Simulation summary

Q: What does r²SCAN+rVV10 give for monoclinic Na3DyI6 in C2, no. 5 (remark: 4f levels left out)?
A: The hull distance is 9 meV atom⁻¹, the ρ_calc is 4.42 g cm⁻³ and the ΔHf (incl. SOC) is -1.501 eV per atom.

Task: estimate the GW (G0W0 from r²SCAN) result for monoclinic Pb3Zr2TiO9 in Cm, no. 8.
Answer: calculated minimum direct band gap 4.38 eV, Z factor at the valence band edge 0.77, CBM quasiparticle weight Z 0.83, calculated band gap with SOC 3.91 eV and calculated direct band gap with SOC 4.18 eV

Q: What does DFT-HSE06 give for monoclinic HgAu2Se2 in C2/m, no. 12?
A: The calculated E_gap is 2.06 eV.

Q: What does r²SCAN+rVV10 give for CsYTe4 in P4/nbm?
A: The Te–Te nearest-neighbor distance is 2.80 Å, the minimum yttrium–tellurium bond distance d_min is 3.20 Å and the minimum cesium–tellurium bond distance d_min is 3.90 Å.